Calculated properties

Sc2AuIn in P4/mmm, at 1 GPa / LDA (remark: doubtful) / ⟨v_F⟩: 3.225 10⁵ m/s
InBi in P4/nmm / r²SCAN+rVV10 (remark: doubtful) / ⟨v_F⟩: 7.113 10⁵ m/s
orthorhombic RhYC2 in #38, +1% uniaxial strain parallel to [010] / LDA (remark: doubtful) / ⟨v_F⟩: 3.540 10⁵ m/s
cubic PtPdCa2 in #225 / r2SCAN (remark: doubtful) / ⟨v_F⟩: 5.692 10⁵ m/s
tetragonal stannous telluride in #131, in the PtTe lattice / PBEsol / ⟨v_F⟩: 7.710 10⁵ m/s / direction-averaged Drude plasma frequency: 5.744 eV / bare in-plane plasma frequency ω_p,ab: 5.624 eV / c-axis unscreened plasma energy: 5.976 eV / ρ_0λ averaged over transport directions: 12.99 10⁻¹⁶ Ω m² / resistivity–mean free path product in the basal plane: 13.61 10⁻¹⁶ Ω m²
InAg2Ce Heusler compound / PBEsol / ⟨v_F⟩: 1.281 10⁵ m/s / spin polarization around the Fermi energy: 74.76 % / maximum site-projected spin moment: 0.640 μB; vs experiment: ordered moment = 0.95 μB (L21 Heusler, for Ce, 2 K, neutron diffraction)
V2CuSi in P4/mmm / LDA (remark: doubtful) / ⟨v_F⟩: 3.806 10⁵ m/s
orthorhombic Zn2CuSi in #25, in the CuZn2Al lattice / HSE06 (remark: doubtful) / ⟨v_F⟩: 8.990 10⁵ m/s
orthorhombic AuPt3 in #65 / TM (remark: doubtful) / ⟨v_F⟩: 3.764 10⁵ m/s
tetragonal Sn2CaSb in #123, -4.5% (001) biaxial strain, out-of-plane dimension fixed / r²SCAN+D3(BJ) (remark: doubtful) / ⟨v_F⟩: 8.418 10⁵ m/s / energy relative to the unstrained structure: 48.99 meV/atom
orthorhombic CaGe in #63, (001) biaxial strain, ε = +1.5% / HSE06 (remark: doubtful) / ⟨v_F⟩: 4.074 10⁵ m/s
tetragonal InCuY2 in #123 / BLYP (remark: doubtful) / ⟨v_F⟩: 2.926 10⁵ m/s
TaNbNi2 in P4/mmm / LDA (remark: doubtful) / ⟨v_F⟩: 4.460 10⁵ m/s
tetragonal CuDyP2 in #119 / PBEsol / ⟨v_F⟩: 0.919 10⁵ m/s / spin polarization around the Fermi energy: -88.25 % / maximum site-projected spin moment: 4.588 μB
cubic vanadium metal in #229, +0.75% uniaxial strain parallel to [111] / PBEsol / ⟨v_F⟩: 4.056 10⁵ m/s / direction-averaged Drude plasma frequency: 8.423 eV / bare in-plane plasma frequency ω_p,ab: 8.414 eV / c-axis unscreened plasma energy: 8.442 eV / ρ_0λ averaged over transport directions: 3.369 10⁻¹⁶ Ω m² / resistivity–mean free path product in the basal plane: 3.382 10⁻¹⁶ Ω m²; vs experiment: unstrained V (Im-3m): plasma energy = 5.2 eV, plasma energy = 5.29 eV (from infrared Drude fit, optical)
tetragonal NiRuSc2 in #123 / r²SCAN+rVV10 (remark: doubtful) / ⟨v_F⟩: 4.100 10⁵ m/s
tetragonal AgIrCu2 in #123 / HSE06 (remark: doubtful) / ⟨v_F⟩: 6.034 10⁵ m/s
1T-silicon ditelluride in #164, +1% uniaxial strain parallel to [11-20] / BEEF-vdW / ⟨v_F⟩: 5.064 10⁵ m/s / energy relative to the unstrained structure: 0.314 meV/atom / σ (uniaxial, tension positive): 0.344 GPa
tetragonal Pt2Mo in #139 / SCAN / ⟨v_F⟩: 2.647 10⁵ m/s
cubic Pt3Ir in #221, in the IrRh3 lattice / AM05 (remark: doubtful) / ⟨v_F⟩: 4.050 10⁵ m/s
tetragonal AgRhSr2 in #123 / MS2 / ⟨v_F⟩: 4.999 10⁵ m/s
cubic La3Ge in #221, in the La3Sn lattice / WC (remark: doubtful) / ⟨v_F⟩: 3.341 10⁵ m/s
orthorhombic InZnMg2 in #65, in the Mg2AuIn lattice / HSE06 (remark: doubtful) / ⟨v_F⟩: 11.70 10⁵ m/s
cubic TiW in #227 / HSE06 (remark: doubtful) / ⟨v_F⟩: 5.233 10⁵ m/s
PtAg3 in Pm-3m, +3% uniaxial strain along [111] / PBEsol (remark: doubtful) / ⟨v_F⟩: 8.892 10⁵ m/s
Al2RuPd in Fm-3m / optB88-vdW (remark: doubtful) / ⟨v_F⟩: 5.180 10⁵ m/s
Pt2InZn in Pmmm / HSEsol+SOC (remark: doubtful) / ⟨v_F⟩: 11.12 10⁵ m/s
tetragonal Al2AgZn in #123 / PBEsol (remark: doubtful) / ⟨v_F⟩: 10.82 10⁵ m/s
tetragonal AlCaBa2 in #123, in the Sr2CaAl lattice / HSE06 (remark: doubtful) / ⟨v_F⟩: 3.678 10⁵ m/s
MgCd2Sn in P4/mmm / MS1 (remark: doubtful) / ⟨v_F⟩: 11.52 10⁵ m/s
tetragonal RhPt in #123 / r2SCAN (remark: doubtful) / ⟨v_F⟩: 3.996 10⁵ m/s
monoclinic ZnAgCu2 in #6 / BEEF-vdW (remark: doubtful) / ⟨v_F⟩: 9.856 10⁵ m/s